Computed values

compound  space group  theory  bulk modulus [GPa]
Cd2GeO4  Pnma  r2SCAN+rVV10  30
Bi4Te5S  R-3m  r2SCAN  21